Calculated properties

DFT-PBEsol gives Ba₃Ge₄Ir₄ (I-43m) a phonon-limited resistivity at 300 K along the best direction of 68.47 μΩ cm, a ratio of the highest to the lowest resistivity by direction of 1.00, a phonon-limited resistivity at 77 K by Ziman's formula of 13.06 μΩ cm, a rise of the phonon-limited resistivity with temperature at 300 K of 0.35 % per K, a Drude lifetime of the electrons at 300 K of 8.1 fs and a plasma energy in PBEsol of 2.98 eV.

r²SCAN, of the electrons alone, at long wavelengths predicts that Br₂OTh (P2₁/m) has a refractive index of 1.952 and a birefringence of 0.186.

DFT-r2SCAN predicts that B₂CrV (Amm2) has a formation energy of -0.7 eV per atom.

DFT-HSE06 predicts that CaSeBr (P21/c) has a calculated band gap of 1.5 eV.